DFT results

Within PBEsol on HSE06 geometries, a vanadium-on-Si substitution neighboring a F-on-C substitution in 4H-SiC (space group No. 186) (4H polytype, charge +2, spin 1, on the hexagonal site of C and the quasi-cubic site of Si, about C1 symmetry, nucleus: V with 3 C at 1.99 to 2.03 Å and 1 F at 2.06 Å, part of the defect and with the most spin) is found to have a Voronoi spin population of the atom of 1.751 electrons.
an AbA–BcB–CaC–BcB–CaC–AbA-stacked 6-layer MoS2 slab (site letters run upward through the stack, cations lowercase and anions uppercase) was studied in DFT (LDA) (remark: not checked against measurements), where its valence band maximum with respect to the top-surface vacuum level equals -5.513 eV and its conduction band minimum relative to the top vacuum level equals -4.747 eV.
the aqueous Y(OH)F(H2O)-OY(OH)2(H2O) + HF2⁻ reaction (Y–O cleavage, Y2O3 cluster model) (1 M etchant, 3 more waters treated explicitly, bond from the metal to the incoming group forms first) was studied in LC-ωPBE-D3(BJ)/SMD//B3LYP-D4 (remark: this method missed its lab check; the change with temperature is unreliable; the metal has fewer neighbors than in many solids, so may react far more easily than its film; the metal may hold too few waters; ωB97M-V's barriers on metals are below measured ones; forms with a further bridge, which can be much lower, were left out), where its log₁₀(k_TST/s⁻¹) per bond (80 °C, [etchant] = 1 M) equals 5.9.
The reaction ZnEt2 → ZnEt* + Et* (dissociative adsorption) on pristine wurtzite ZnO(10-10) (periodic surface cell, 1.34 nm²) was studied in RPBE//r2SCAN+rVV10 (remark: r2SCAN+rVV10 missed its lab check on barriers; a lower path may exist), where its E_a from the adsorbed state equals -0.09 eV, its saddle-point energy relative to the separated reactants equals -0.27 eV and its maximum uphill energy along the reaction pathway, from any state to any later one equals 0.06 eV.
the reaction AlH2(MeCp)* → AlH2* + (MeCp)* on Al-terminated D023-ZrAl3(110) was studied in r2SCAN+rVV10//rev-vdW-DF2 (remark: the same calculation in rev-vdW-DF2 missed its lab check), where its activation energy from the adsorbed reactant equals 0.68 eV and its apparent activation energy relative to the gas-phase reactant equals -2.07 eV.
Within DFT-r2SCAN, Cd on Si's site in TiSi (space group Pnma) (remark: not checked against measurements) is found to have a Cd impurity formation energy, referenced to bulk Cd and bulk Si of 2.68 eV.
Within ωB97M-V//ωB97X-D3(BJ), RuH3F2 + SiH4 → RuH4F + SiH3F (gas-phase ligand exchange) (remark: not checked against measurements) is found to have a ΔH_rxn at 298 K of -126.0 kJ/mol, a Gibbs free energy of reaction at 100 °C and 1 bar of -131.1 kJ/mol, a Gibbs free energy of reaction at 200 °C and 1 bar of -132.5 kJ/mol, a Gibbs free energy of reaction at 300 °C and 1 bar of -133.8 kJ/mol and a Gibbs free energy of reaction at 400 °C and 1 bar of -135.2 kJ/mol.
An ordered monolayer of the phosphonic acid C11H26NO3P (R-PO(OH)2 → RPO3H* + ½ H2, R = 11-aminoundecyl) on bare Co(0001) (3.17 molecules per nm², 1 per cell) was studied in rev-vdW-DF2 (remark: not checked against measurements), where its grafting energy per molecule from the vapour onto the ungrafted surface (favourable when negative) equals -2.61 eV, its area-normalised energy of reaction between the uncoated substrate and the vapour (negative when exothermic) equals -8.3 eV/nm² and its surface work function prior to functionalisation equals 5.22 eV.
one F atom on free-standing graphene with a four-atom hole (one C and its three neighbours) whose 6 rim atoms each carry one H was studied in r2SCAN+rVV10 (remark: r2SCAN+rVV10 missed the one such barrier measured), where its transition-state energy for permeation relative to the free atom equals -2.26 eV, its E_TS for penetration relative to ½ F2 equals -1.42 eV and its TS energy for passing through the layer relative to the pristine-layer adatom equals -0.74 eV.
a free-standing (100) film of 6 cation layers cut from cubic (Fm-3m) ZrO2 (with 1 H2O taken up on each face per 26 Å² cell) was studied in r2SCAN+rVV10 (remark: not checked against measurements; the film left that phase as it relaxed, and what it became depends on the search), where its bond length averaged over cation layer 1 as counted from each of the two surfaces equals 2.114 Å, its bond length averaged over cation layer 2 as counted from each of the two surfaces equals 2.140 Å and its bond length averaged over cation layer 3 as counted from each of the two surfaces equals 2.146 Å.
Within r2SCAN on r2SCAN+rVV10 geometries, an F atom (bonded to C, and to W of the surface; one of 3 alike) of intact adsorbed hexafluorobutadiene on bare W(110) surface (surface coverage 0.88 nm⁻²) (remark: at best metastable, as a reacted form is lower) is found to have a ground-state q_Bader(F) of -0.64 e, a Bader atomic charge q(F) in the core-hole final state, hole charge counted of -0.01 e, an extra electrons in the adsorbate's Bader volumes with the core hole relative to the ground state (overestimate of charge transfer) of 0.62 and an initial-state F 1s CLS range over like atoms (max − min) of 0.16 eV.
a short-circuited RuO2(100)/Hf0.5Zr0.5O2(001)/RuO2(100) capacitor with a polar Pca2_1 film and O-terminated electrodes (8 cation planes thick, ordered alloy, rutile RuO2 strained to fit the film, abrupt single-domain model, polarization counted from cubic fluorite, with 1/2 H added for each outermost cation at its top interface, at the top electrode) was studied in r2SCAN+rVV10 (remark: this method missed its lab check; an electrode reconstructed; sensitive to spin; includes any change in the interface's bonding), where its switching-induced shift of the electron injection barrier (P away from minus toward the electrode) equals 0.89 eV and its effective screening length λ equals 0.106 Å.